DFT results

| crystal | space group | system | functional | remark | result |
|---|---|---|---|---|---|
| bare Ge(100) slab with p(2×2) dimer buckling | - | C atom (bonded to O, and to Ge of the surface) of intact adsorbed CO, coverage 0.78 per nm² | HSE06 ΔSCF on r²SCAN+rVV10 geometries | not checked against measurements; less sure, as electrons probably drifted into a level that the hole pulls down | C 1s core-electron binding energy shift (ΔCEBE) relative to C bound to O in an isolated CO molecule -4.52 eV |
| reaction Rh(hfac)(CO)2* → Rh(CO)2* + hfac* on Rh(211) precovered with 5.6 CH3 per nm² | - | 1.78 nm² cell, hfac: hexafluoroacetylacetonate | rev-vdW-DF2 | this method missed its lab check on clean surfaces' barriers; a lower path may have been missed; only an estimate, as no saddle converged; DFT didn't follow the whole path | energy barrier for the surface reaction from the adsorbed initial state 0.69 eV; apparent activation energy relative to the gas-phase reactant -1.18 eV |
| CdTe (F-43m) with Br on 6.25% of the Te sites (9.0×10²⁰ cm⁻³) | - | periodic array of neutral dopants, at the undoped r2SCAN+rVV10 lattice, no spin-orbit coupling | r2SCAN meta-GGA | the same calculation in HSE06 missed its lab check | Burstein–Moss shift ΔEBM (undoped host, rigid bands, same electron concentration) 1.275 eV; rigid-band conductivity effective mass of the pure host at the same free-electron density 0.368 m_0; unscreened ħω_p (undoped host, rigid bands, same electron concentration) 1.84 eV |
| the reaction Si2H6* → 2 SiH3* on Si-terminated IrSi(011) (axes b < a < c) precovered with 5.1 F per nm² | - | 1.57 nm² cell | harmonic transition-state theory on RPBE//rev-vdW-DF2 | an adsorbed state may be short-lived; it may split as it lands; only an estimate, as no saddle converged; further bonds break past the saddle; the reactant is unbound in this method, so this means little | base-10 logarithm of the forward reaction rate constant in s⁻¹ at 200 °C 7.5; base-10 logarithm of the forward reaction rate constant in s⁻¹ at 300 °C 8.4; base-10 logarithm of the forward reaction rate constant in s⁻¹ at 400 °C 9.1 |
| gas-phase protolysis Ru(MeCp)2 + HI → Ru(MeCp)I + MeCpH | - | MeCpH: 1-methylcyclopentadiene | transition-state theory with Eckart tunneling on ωB97M-V//ωB97X-D3(BJ) | this method missed its lab check on rates | log10 k at 100 °C (high-pressure limit, k in cm³ molecule⁻¹ s⁻¹) -30.0; log10 k at 200 °C (high-pressure limit, k in cm³ molecule⁻¹ s⁻¹) -25.7; log10 k at 300 °C (high-pressure limit, k in cm³ molecule⁻¹ s⁻¹) -23.5; log10 k at 400 °C (high-pressure limit, k in cm³ molecule⁻¹ s⁻¹) -22.0 |
| MgZn3Se4 | P-43m | point defect Au_Mg, an ordered alloy | HSE06 hybrid DFT | - | most positive stable charge state 1 e; lowest charge state that is stable -1 e |
| GaN(0001) with 75% of the surface Ga atoms terminated by NH2 and 25% by NH3, after adsorption of 5.7 HF/nm² | - | 1.05 nm² cell | r²SCAN+rVV10 | the polar slab has an unscreened field | nbb,broken per simulation cell 0 |
| CH2C* on C-precovered Ir(111), 3.9 C nm⁻² | - | 1.03 nm² cell | rev-vdW-DF2 | this method missed its lab check on clean surfaces; the search may have missed a lower arrangement of the layer | formation energy referenced to gas-phase CH4 and H2 1.83 eV; change in adsorbate binding energy from the clean surface (positive = weakened, negative = strengthened) 0.49 eV |
| V_In close to the interface of HfO2 and In-terminated InAs(001) | - | 6.7 Å into the InAs from interface 2, the lower cation-terminated (001) face of InAs against HfO2, at a site bonded to 4 As, Fermi level at the VBM of InAs, against tetragonal In | HISS | one site in one model; a broken-symmetry spin state; a hybrid's energy for a metal is a doubtful reference; not checked against measurements | formation energy of the -1 charge state 4.65 eV |
| rutile GeO2 | - | (As_Ge–N_O) defect complex, charge +1, spin 1/2, about Cs symmetry, nucleus: N with 1 As at 1.88 Å and 2 Ge at 1.93 to 1.97 Å, part of the defect and with the most spin | HSE06 hybrid DFT | - | integrated p spin density inside the atomic PAW sphere 0.590 electrons |
| an antiparallel bilayer of GaSe-type InTe midway between AbbA BaaB and AbbA CbbC stacking | - | sites lettered from the bottom, anions in capitals | DFT-LDA | not checked against measurements | relative stacking energy (reference: AbbA BaaB) 23.21 meV per unit cell; vdW gap d_vdW (atomic plane to atomic plane) 3.283 Å |
| Ho-doped polar orthorhombic ZrO2 (Pca2₁) with Ho on 18.8% of cation sites and charge-compensating vacancies on 4.69% of O sites | - | stress-free, one quasi-random Zr26Ho6O61 cell, single domain, axis 1 the long one and 3 along the polarization as counted from fluorite | r2SCAN meta-GGA | not checked against measurements; the polar phase is strongly distorted; a more distorted form of the stress-free polar phase is lower | elastic stiffness coefficient c11 (Voigt notation) 299 GPa; elastic stiffness coefficient c22 (Voigt notation) 372 GPa; elastic stiffness coefficient c33 (Voigt notation) 375 GPa; elastic stiffness coefficient c23 (Voigt notation) 127 GPa; elastic stiffness coefficient c13 (Voigt notation) 96 GPa; elastic stiffness coefficient c12 (Voigt notation) 120 GPa |
| the reaction CO2* → CO* + O* on Ni/Si-terminated NiSi(111) precovered with 8.6 CO per nm² | - | 1.16 nm² cell | harmonic transition-state theory on optB88-vdW//rev-vdW-DF2 | the same calculation in rev-vdW-DF2 missed its lab check on clean surfaces' barriers; the layer rearranges into a higher form than its reference, and a lower one may exist | base-10 logarithm of the forward reaction rate constant in s⁻¹ at 200 °C 9.6; base-10 logarithm of the forward reaction rate constant in s⁻¹ at 300 °C 10.2; base-10 logarithm of the forward reaction rate constant in s⁻¹ at 400 °C 10.6 |
| Cu3Sn | Pmmn | D0a structure, axes b < c < a, in shear on (001) along [010], other stresses relaxed | r2SCAN meta-GGA | - | small-strain shear modulus 58 GPa |
| amorphous ternary oxide containing indium and gallium in a mole ratio of 3 to 1 | - | O atom (bonded to 1 In and 3 Ga; to 1 In and 2 Ga without the defect; 2.56 Å from the defect) at an O vacancy holding one H (charge -1; as H on metal; the missing O was bonded to 3 In and 1 Ga; nearest metals Ga at 1.7 Å, In at 1.9 Å, In at 2.4 Å, In at 2.5 Å and In at 3.6 Å) | HSE06 on r²SCAN geometries | such values missed their lab check; a learned potential made the glass; it may ionize in a larger cell; metals trap two of the electrons, and in HSE06 such forms are almost never as stable as charge +1 | ¹⁷O quadrupolar coupling constant C_Q -4.58 MHz |
| molybdenite (MoS2) | P63/mmc | (Cl_S–Re_Mo) defect complex, 2H polytype, at the measured lattice, charge 0, atom: Re with 5 S at 2.31 to 2.38 Å, part of the defect | r²SCAN ΔSCF | such values missed their lab check, which had only other elements; the frozen core may make Re's shifts too large | Re 4f core-level binding energy shift relative to substitutional Re on the Mo site in charge state +1 -1.51 eV; initial-state term of ΔEB(Re 4f) (reference: Re on the Mo site, defect charge +1) -1.50 eV; final-state component of the Re 4f CLS (vs. Re_Mo with q = +1) -0.01 eV |